DFT results

At the HSE06 level, V_O near the nitrided SiO$_{2}$/polar-face 4H-SiC interface (nitrided SiO$_{2}$/4H-SiC(000$\bar{1}$) interface 2 (C face), 1.5 Å into the a-SiO$_{2}$, site coordinated by 2 Si) (remark: one site in one model; a metastable level; this method missed its lab check) shows a defect level (+2/+1) above E$_{V}$ of 4H-SiC of 0.77 eV, an ε(+2/+1) relative to the conduction band minimum of 4H-SiC, measured downward of 2.37 eV, an ε(+2/+1) − E$_{VBM}$, a-SiO$_{2}$ of 3.05 eV, a trap depth below the conduction band of amorphous SiO$_{2}$, +2/+1 transition of 4.42 eV, a defect level (+1/0) above E$_{V}$ of 4H-SiC of 0.47 eV and an ε(+1/0) relative to the conduction band minimum of 4H-SiC, measured downward of 2.66 eV.